{"compound": "amorphous InGaZnO4", "system": "Ga atom (bonded to 4 O; 3.05 Å from the defect) at an O vacancy holding one H (charge -1; as H on metal; the missing O was bonded to 3 In and 1 Ga; nearest metals Ga at 2.0 Å, Ga at 2.2 Å, In at 2.3 Å, In at 2.3 Å and In at 2.9 Å)", "method": "DFT (r2SCAN)", "remark": "such values missed their lab check; a learned potential made the glass; metals trap two of the electrons, and in HSE06 such forms are almost never as stable as charge +1; includes a lasting rearrangement of the glass; the sign means little, as η is near 1", "quadrupole coupling C_Q of ⁷¹Ga [MHz]": -11.6, "field-gradient asymmetry η": 0.94}